Simulation summary

Q: What does r²SCAN+SOC give for a sheet of Ge8S3Se3Te2 (Cm) (2 layers) (remark: doubtful)?
A: The ionization energy is 4.5 eV.

Task: estimate the PBEsol result for the (11-20) surface of FrLuS2 (R-3m) (7.9 Å film).
Answer: ionization energy 4.2 eV

Task: estimate the PBEsol result for the (11-20) surface of BaTiF6 (R-3m) (14.8 Å film).
Answer: ionization energy 9.1 eV

Q: What does TASK give for a (0 0 1) slab of orthorhombic TlO4Cl (Pnma) (11.2 Å film)?
A: The ionization energy is 7.8 eV.

Task: estimate the PBEsol result for a (0 1 0) slab of B1 In1 N1 P1 (Cm) (6.0 Å film).
Answer: ionization energy 4.9 eV

Task: estimate the HSE06 result for a (11-20) slab of Ag1 Au1 Na2 Te2 (P-6m2) (9.3 Å film).
Answer: ionization energy 5.8 eV

Task: estimate the r2SCAN result for an atomically thin sheet of RhBr3 (rhodium(III) bromide) (C2/m) (2 layers).
Answer: ionization energy 6.3 eV

Q: What does HSEsol give for a film, in (110) orientation, of C1 F1 La1 N2 (about 13 Å thick (on the ordered crystal's own axes), with H for the outermost F)?
A: The ionization energy is 6.0 eV.

Task: estimate the HSE12 result for a sheet of YFeF6.
Answer: ionization energy 11.1 eV

Q: What does sX-LDA give for a (1 1 0) slab of ordered AgTe0.5S0.5 (Cmc21) (4.1 Å film) (remark: doubtful: this k-mesh is coarse for a metal)?
A: The ionization energy is 5.8 eV.

Task: estimate the HSE06 result for a (1 0 0) slab of tetragonal silver tantalate (5.5 Å film).
Answer: ionization energy 6.9 eV

Q: What does HISS give for a (0 1 0) slab of ordered Mg0.5Cd0.5S0.25Te0.75 (Cm) (11.1 Å film)?
A: The ionization energy is 6.4 eV.